Calculated properties

O vacancy near the interface between amorphous HfO₂ and monolayer WSe₂, HfO₂ on top, interface 1, depth 2.0 Å into a-HfO₂, 3 hafnium neighbors / HSE06+D3(BJ) (remark: one site in one model; shallow levels aren't counted; the defect moves or rebonds away from this site; includes a wider rearrangement of the stack; a lower structure may be missing) / stable charge across the gap of monolayer WSe2 2 e
the reaction CH3OH* → CH3O* + H* on Mo(321) precovered with 1.2 PhEt per nm², 1.67 nm² cell, PhEt: ethylbenzene / harmonic transition-state theory on optB88-vdW//rev-vdW-DF2 (remark: the same calculation in rev-vdW-DF2 missed its lab check on clean surfaces' barriers) / log10 of the forward rate constant in s⁻¹ (200 °C) 12.1 / log10 of the forward rate constant in s⁻¹ (300 °C) 12.3 / log10 of the forward rate constant in s⁻¹ (400 °C) 12.5 / log10 of the backward rate constant in s⁻¹ (300 °C, per site at unit coverages) -4.9
SiMe3Cl adsorbed on zinc-blende ZnS(110), with one H2S for each top Zn, a third of them split into SH and H, not dissociated, surface concentration 0.82E14 cm-2 / r²SCAN+rVV10 / deformation energy of the surface 0.01 eV / deformation energy of the adsorbate 0.01 eV / interaction energy of the deformed adsorbate and surface -0.46 eV / nonlocal dispersion term of the adsorption energy -0.28 eV
SiO₂(101) (α-cristobalite, single SiOH: 4.9 nm⁻²), N atom (in a molecule with no bond to the surface; bonded to H, N and C; accepting an H bond from O) of intact adsorbed tBuNHNH2, 0.61 nm⁻² coverage / HSE06 ΔSCF on r²SCAN+rVV10 geometries (remark: not checked against measurements) / core-level N 1s binding-energy shift (relative to N bonded to H, N and C in gaseous tBuNHNH2) 0.93 eV